Calculated properties

Formula & Symmetry & Case & Theory & Half the trace of the surface stress tensor (tensile positive) [N/m] \\
\hline
Au$_{3}$F$_{8}$ (010) & No. 14 & F termination above Au & r²SCAN+rVV10 & 0.0 \\
ullmannite-type BiIrSe (110) & - & a half-occupied layer of Se termination above Ir & DFT-r2SCAN & 0.6 \\
Ca2CoIrO6 & P21/c & (001) surface, ending in half a plane of Ca2O2 over 2 O, CoIr, 2 O, Ca2O2 and 2 O & r²SCAN+U & 1.2 \\
Mg$_{5}$In$_{6}$Sn (001) & No. 71 & MgIn$_{2}$ termination above Mg & DFT-r2SCAN & 1.6 \\
Cu$_{2}$GaF$_{6}$ (100) & No. 58 & 2 F termination above F & DFT-r2SCAN & 0.4 \\
Rb$_{2}$SnTe$_{5}$ (101) & No. 140 & a half-occupied layer of RbTe termination above Te & r²SCAN+rVV10 & 0.2 \\
TaMoC (110) & No. 129 & TaMoC termination above TaMoC & DFT-r2SCAN & 3.2 \\
Sc$_{4}$SiTe$_{3}$ (010) & No. 13 & 2 Te termination above 2 Sc & DFT-r2SCAN & 1.1 \\
tetragonal Heusler Rh$_{2}$MnSb (112) & - & Rh$_{2}$MnSb termination above Rh$_{2}$MnSb & DFT-r2SCAN & 2.3 \\
HfSe3 & Cmcm & (130) surface, ending in Se over Se and HfSe & r²SCAN+rVV10 & 0.3 \\
beta-Au$_{2}$Al (010) & - & Au termination above Al & DFT-r2SCAN & -0.4 \\
La$_{3}$Mg$_{4}$Zn$_{4}$ (100) & No. 71 & La$_{3}$Mg$_{4}$Zn$_{4}$ termination above La$_{3}$Mg$_{4}$Zn$_{4}$ & DFT-r2SCAN & 0.3 \\
Fe$_{3}$Al$_{2}$Si$_{3}$ (10$\bar{1}$) & No. 2 & FeAl termination above Si & DFT-r2SCAN & 1.9 \\
SrGa2As2 & P2/m & (210) surface, ending in Ga over 2 Ga & DFT-r2SCAN & 0.3 \\
FeMo$_{2}$S$_{4}$ (10$\bar{1}$) & No. 15 & 2 S termination above S & DFT-r2SCAN & 0.7 \\
Sc$_{4}$Ru$_{3}$Al (01$\bar{1}$2) & No. 166 & a half-occupied layer of Ru termination above 2 Sc & DFT-r2SCAN & 2.1 \\
Fe$_{2}$Si (diiron silicide) & No. 164 & (11$\bar{2}$0)-oriented surface, Fe$_{2}$Si termination above Fe$_{2}$Si & DFT-r2SCAN & 1.9 \\
Ag2SbBS4 & Pmn21 & (110) surface, ending in BS over S & DFT-r2SCAN & 0.0 \\
Ho$_{2}$Al$_{3}$Si$_{2}$ (11$\bar{2}$) & No. 12 & Si termination above Ho$_{2}$Al$_{3}$ & DFT-r2SCAN & 0.9 \\
Ru2NbAl & Fm-3m & (110) surface, ending in Ru2NbAl over Ru2NbAl & DFT-r2SCAN & 3.5 \\
CsCl-type ErAu (111) & - & a half-occupied layer of Au termination above Er & DFT-r2SCAN & 1.5 \\
rock-salt yttrium(III) nitride (100) & - & YN termination above YN & DFT-r2SCAN & 2.6 \\
chalcopyrite-type CuPN$_{2}$ (102) & - & N termination above Cu$_{2}$P$_{2}$N$_{2}$ & DFT-r2SCAN & 0.9 \\
KCuUS$_{3}$ (100) & No. 63 & KCuUS$_{3}$ termination above KCuUS$_{3}$ & DFT-r2SCAN & -0.2 \\
La$_{2}$Rh$_{3}$Ir (0001) & No. 166 & a half-occupied layer of Ir termination above La & DFT-r2SCAN & 2.6 \\
ScO (scandium(II) oxide) & No. 59 & (010)-oriented surface, a half-occupied layer of ScO termination above O & DFT-r2SCAN & -0.3 \\
NbTe4 & P4/mcc & (100) surface, ending in Te over Te and Nb & r²SCAN+rVV10 & 0.7 \\
SnGeS$_{3}$ (110) & No. 14 & Sn termination above S & r²SCAN+rVV10 & 0.1 \\
Hg$_{5}$Se$_{4}$S (11$\bar{2}$0) & No. 160 & Hg$_{5}$Se$_{4}$S termination above Hg$_{5}$Se$_{4}$S & r²SCAN+rVV10 & 0.3 \\
CsAuCl$_{4}$ (caesium tetrachloroaurate) & No. 15 & (001)-oriented surface, a half-occupied layer of Cs termination above Cl & r²SCAN+rVV10 & -0.1 \\
BaSeO3 & P21/m & (001) surface, ending in O over Se & DFT-r2SCAN & 0.5 \\
Ti$_{3}$GaC$_{2}$ MAX phase (10$\bar{1}$0) & - & a half-occupied layer of TiGa termination above TiC & DFT-r2SCAN & 0.4 \\